Simulation summary

crystal & symmetry & system & method & strain energy per atom [meV atom⁻¹] & average of the two in-plane principal stresses (tension taken as positive) [GPa] \\
\hline
PtPdSi & F-43m & +3% biaxial strain in the (001) plane & PET-MAD-S 1.6 (machine-learned potential) & 20.53 & 7.290 \\